When Fe3Ni24AlSi4 in Pm-3m is calculated with DFT-r2SCAN, the bulk modulus is 222 GPa. We ran DFT-r2SCAN on MgWO3 in P-1 and found that its formation energy is -2.40 eV per atom. When MnSe in P4/nmm, No. 129 is calculated with derived from the RPA on the spins' coupling (on r2SCAN+U's orbitals), the ΔE_RPA = E(FM) − E(lowest antiparallel order) is 298 meV per magnetic atom. When Ba3Tc2O7 in I4/mmm is calculated with DFT-r2SCAN, the modulus of rigidity (G) is 71 GPa and the Young's modulus of elasticity is 181 GPa. When GaNiTe in R-3m, No. 166 is calculated with r2SCAN+rVV10, the calculated density is 7.39 g/cc, the cohesive energy is 3.81 eV per atom and the DOS at E_F is 0.364 per eV per atom. We ran r2SCAN+rVV10 on GeMoO5 in P21/c, No. 14 and found that its calculated density is 5.71 g/cc and its cohesive energy is 5.42 eV per atom. When NiAs-type AsTi in P63/mmc, No. 194 is calculated with DFT-r2SCAN, the formation energy is -1.05 eV per atom. When GeMg4O8Si in F-43m, No. 216 is calculated with G₀W₀@r2SCAN (with r2SCAN's spin-orbit coupling added), the computed lowest direct G₀W₀ quasiparticle gap including SOC is 7.44 eV and the computed direct QP gap minus fundamental QP gap (G_0W_0, SOC included) is 0.00 eV.